{"formula": "orthorhombic Mo₃WS₈", "sg": "Imm2, orthorhombic", "case": "under uniaxial strain of +0.75% in the [001] direction", "xc": "DFT (PBE)", "hole eff. mass (directional harmonic avg.) [mₑ]": 0.663}
{"formula": "W3MoSe4Te4", "sg": "Pmm2", "case": "+2% uniaxial strain along [001]", "xc": "PBE+D3(BJ)", "hole eff. mass (directional harmonic avg.) [mₑ]": 1.135, "ΔE vs. the undeformed cell [meV/atom]": 3.895, "uniaxial normal stress (compression negative) [GPa]": 2.822}
{"formula": "monoclinic CuGaW₂O₈", "sg": "C2/c, monoclinic", "case": "under biaxial strain of +2% in the (100) plane, other dimensions fixed", "xc": "DFT (PBEsol)", "hole eff. mass (directional harmonic avg.) [mₑ]": 2.276, "ΔE vs. the undeformed cell [meV/atom]": 9.415, "average in-plane stress (tensile positive) [GPa]": 7.197}
{"formula": "tetragonal lutetium tantalate", "sg": "I-4m2, tetragonal", "xc": "DFT (PBEsol)", "hole eff. mass (directional harmonic avg.) [mₑ]": 2.548, "Voigt–Reuss–Hill shear modulus [GPa]": 35.88, "aggregate Young's modulus Y (VRH) [GPa]": 100.7, "C11 [GPa]": 359.7, "C12 [GPa]": 101.8}
{"formula": "orthorhombic titanium dioxide", "sg": "Pnma, orthorhombic", "case": "+1.5% shear, axes [100] and [010]", "xc": "PBEsol+U", "hole eff. mass (directional harmonic avg.) [mₑ]": 2.972, "measured": "unstrained TiO2 (anatase, I41/amd): hole mass = 0.8 m_e"}
{"formula": "monoclinic InGaO₃", "sg": "Cm, monoclinic", "xc": "DFT (PBEsol)", "remark": "doubtful", "hole eff. mass (directional harmonic avg.) [mₑ]": 3.617}
{"formula": "Ba2ZrSnO6", "sg": "P4/mmm", "xc": "WC", "hole eff. mass (directional harmonic avg.) [mₑ]": 1.256}
{"formula": "hexagonal ZrSiC₂", "sg": "P6₃mc, hexagonal", "case": "under uniaxial strain of -0.75% in the [0001] direction", "xc": "optB88-vdW", "hole eff. mass (directional harmonic avg.) [mₑ]": 0.680}
{"formula": "rhombohedral Zn₂HfSnO₆", "sg": "R3, rhombohedral", "case": "biaxial ε∥ = +1.6%, (11-20) plane", "xc": "DFT (PBEsol)", "remark": "doubtful", "hole eff. mass (directional harmonic avg.) [mₑ]": 3.863}
{"formula": "ilmenite-type magnesium metagermanate", "sg": "R-3, rhombohedral", "case": "pressure: 2.5 GPa", "xc": "GLLB-SC", "hole eff. mass (directional harmonic avg.) [mₑ]": 2.299}
{"formula": "ZrSSe", "case": "nanosheet", "xc": "DFT (PBEsol)", "hole eff. mass (directional harmonic avg.) [mₑ]": 0.190}
{"formula": "LiCH3O3", "sg": "Pna21", "case": "-0.5% biaxial strain in the (001) plane", "xc": "PBEsol+D3", "remark": "doubtful", "hole eff. mass (directional harmonic avg.) [mₑ]": 5.115}
{"formula": "cubic titanium orthosilicate", "sg": "F-43m, cubic", "xc": "r2SCAN meta-GGA", "remark": "doubtful", "hole eff. mass (directional harmonic avg.) [mₑ]": 1.642}
{"formula": "wurtzite aluminum phosphide", "sg": "P6₃mc, hexagonal", "case": "under biaxial strain of -3.6% in the (11-20) plane, other dimensions fixed", "xc": "DFT-LDA", "hole eff. mass (directional harmonic avg.) [mₑ]": 0.527, "ΔE vs. the undeformed cell [meV/atom]": 37.53, "average in-plane stress (tensile positive) [GPa]": -8.755}
{"formula": "monoclinic Al₃PAsSb", "sg": "Cm, monoclinic", "xc": "DFT (PBE)", "remark": "doubtful", "hole eff. mass (directional harmonic avg.) [mₑ]": 0.412}
{"formula": "tetragonal K₃SbNb₂O₉", "sg": "P4/mmm, tetragonal", "xc": "DFT (PBE)", "hole eff. mass (directional harmonic avg.) [mₑ]": 1.473}